DFT results

According to r2SCAN+rVV10, from the elastic constants, tetragonal HgGa2GeAs4 (No. 121) has a v_L (polycrystal) of 4.41 km/s, a polycrystalline shear wave velocity v_s of 2.50 km/s and a Θ_D (elastic) of 286 K. At the r2SCAN, from the elastic constants level, orthorhombic MgAl2SiN4 (No. 31) shows a v_L (polycrystal) of 10.64 km/s, a polycrystalline shear wave velocity v_s of 6.19 km/s and a Θ_D (elastic) of 933 K.